compound, space group, functional, result
orthorhombic AgCNSe, "Pnnm, orthorhombic", DFT (PBEsol), V/N 22 A^3/atom
monoclinic As4S3Se2, "C2/c, monoclinic", MGGAC, median ħω of optical transitions 4.898 eV